DFT results

When the (111) surface of Pd6Ag2B (Fm-3m) (9.3 Å film) is calculated with GGA-PBEsol, the work function is 4.99 eV.

When the (110) face of inverse Heusler Fe<sub>2</sub>CoAl (9.9 Å film) is calculated with optB88-vdW, the work function is 4.68 eV.